Simulation summary

clean (111) surface of palladium, surface Pd atom (bonded to 12 Pd; 2.2 Å below the surface's top heavy atom; one of 16 alike) by RPBE ΔSCF on r2SCAN+rVV10 geometries => core-level Pd 3d5/2 binding energy (from the Fermi level, calibrated to one measured line) 335.02 eV, core-level Pd 3d5/2 binding-energy shift (relative to the substrate's own line) -0.06 eV
gaseous (allyl)(cyclopentadienyl)palladium (PdCp(allyl)), Pd atom (bonded to 8 C), molecule in isolation by r2SCAN ΔSCF on r2SCAN+rVV10 geometries (remark: its lab check passed, but lacked some of these elements; its calibration, in a metal, may not carry over; less sure for a transition metal in a compound) => core-level Pd 3d5/2 binding energy (from the vacuum level, calibrated to one measured line) 343.26 eV